Calculated properties

monoclinic Ni3Sn2Bi2 in Cm, #8, under biaxial strain of -2% in the (010) plane by LDA -> theoretical band gap 0.0 eV